Calculated properties

Calculations on an ordered monolayer of the carboxylic acid C11H5F17O2 (R-COOH → RCOO* + ½ H2, R = 1H,1H,2H,2H-perfluorodecyl) on adsorbate-free Cu(111) surface (packing density 3.64 molecules/nm², 2 per supercell) with optB88-vdW on rev-vdW-DF2 geometries (remark: not checked against measurements) yield a reaction energy per molecule (from the uncoated surface and the gas, negative if favourable) of -1.84 eV.
With optB88-vdW on rev-vdW-DF2 geometries, we obtain for an ordered monolayer of the phosphonic acid C10H6F17O3P (R-PO(OH)2 → RPO3H* + H*, R = 1H,1H,2H,2H-perfluorodecyl, H* on a surface anion) on pristine (0001) face of the α polymorph of Al2O3 (packing density 2.04 molecules/nm², 2 per supercell) (remark: not checked against measurements; protons moved, so the layer isn't quite the equation's product; includes a rearrangement of the surface) a reaction energy per molecule (from the uncoated surface and the gas, negative if favourable) of -5.31 eV.
With rev-vdW-DF2, we obtain for an ordered monolayer of the thiol C6H6S (R-SH → RS* + ½ H2, R = phenyl) on adsorbate-free W(110) surface (packing density 4.72 molecules/nm², 2 per supercell) (remark: not checked against measurements) a reaction energy per molecule (from the uncoated surface and the gas, negative if favourable) of -2.70 eV, a reaction energy per area (from the uncoated surface and the gas, negative if favourable) of -12.7 eV/nm² and a work function of the uncoated surface of 5.09 eV.